Calculated properties

Cd3HgSn2Si2P8 (C2) by PET-MAD-S 1.6 (machine-learned potential) => transverse acoustic velocity vT in polycrystalline form 2.546 km s⁻¹, Debye characteristic temperature from elastic data 296.0 K
trigonal PtK2C6N6 (P-31m), As substituting for C, 1 in 18 by r²SCAN+D3(BJ) => calculated widest DOS gap near the Fermi level EF 1.509 eV, calculated HOMO-LUMO gap 1.509 eV
Mg3CdTi4N8 (P1) by optB88-vdW => electron band mass 1.15 m_e
cubic Zn4B6O13 (I-43m), Cu substituting for Zn, 1 in 8 by r²SCAN+D3(BJ) => total spin moment per cell 1 Bohr magnetons, maximum site-projected spin moment 0.691 Bohr magnetons
Sc2Pt2Ga3Al (Cm) by SevenNet-0 (machine-learned potential) => polycrystalline shear modulus in the Voigt-Reuss-Hill approximation 19.88 GPa, VRH Young's modulus 56.22 GPa, ν_VRH 0.414, longitudinal acoustic velocity (polycrystalline average) 3.983 km s⁻¹, transverse acoustic velocity vT in polycrystalline form 1.523 km s⁻¹, Debye characteristic temperature from elastic data 198.7 K
hexagonal Mg7Sb (P-6m2), neutral vacant Mg site (site 1 of 3), 48-atom cell, Mg-rich by PBEsol (remark: doubtful) => E_form 0.90 eV
tetragonal Fe2BaSi2 (I4/mmm) by PET-OMat-S (machine-learned potential) => mean atomic volume 19.4 Å^3/atom
BaCoF6 (R-3m), neutral F vacancy, 32-atom cell, from the pure elements by PBEsol (remark: doubtful) => E_form 2.35 eV